1. GaLaOSe₂ [Pbcm]: DFT-r2SCAN ω_max(Γ) of the simulation cell 666.9 cm^-1
2. In4S2TeSe3 [P1]: DFT-PBEsol ω_max(Γ) of the simulation cell 329.2 cm^-1, mixing energy relative to In₂STe₂ and In₂SSe₂ in the Imm2 structure 4.168 meV/atom
3. mercurous tungstate [C2/c]: DFT-r2SCAN ω_max(Γ) of the simulation cell 908.8 cm^-1
4. B₆Si [R-3m]: DFT-HSE06 ω_max(Γ) of the simulation cell 1015 cm^-1
5. MnTe [Cmc21], +0.8% uniaxial strain along [100]: PBE0-1/3 ω_max(Γ) of the simulation cell 190.5 cm^-1, max. atomic spin moment ms 4.675 Bohr magnetons, elastic strain energy 0.237 meV/atom, σ_uniaxial (tensile > 0) 0.291 GPa; vs measured: unstrained MnTe (NiAs type, P63/mmc): ordered moment 5 μB (for Mn)
6. Au₂C₈CsN₈Rb₅ [P1]: DFT-HSE06 ω_max(Γ) of the simulation cell 2191 cm^-1
7. ClLaTe [Pmmn]: r2SCAN+D3(BJ) ω_max(Γ) of the simulation cell 207.5 cm^-1
8. Ba2NiN2 [Fmmm]: SevenNet-l3i5 (machine-learned potential) ω_max(Γ) of the simulation cell 552.4 cm^-1
9. Ta₂TiW [Immm]: EAM (force field) ω_max(Γ) of the simulation cell 259.2 cm^-1
10. CGe₃Si₆Sn₂ [Fmm2]: DFT-r2SCAN ω_max(Γ) of the simulation cell 657.4 cm^-1, mixing energy relative to Si₂CGe and Si₂SnGe in the Fmm2 structure 38.46 meV/atom
11. CaMnSi2O6 [R-3]: DFT-r2SCAN ω_max(Γ) of the simulation cell 1084 cm^-1, max. atomic spin moment ms 4.446 Bohr magnetons
12. I₅LiNaRb₃ [Imm2]: DFT-r2SCAN ω_max(Γ) of the simulation cell 270.1 cm^-1, mixing energy relative to Rb₃Li₂I₅ and Rb₃Na₂I₅ in the Immm structure 5.510 meV/atom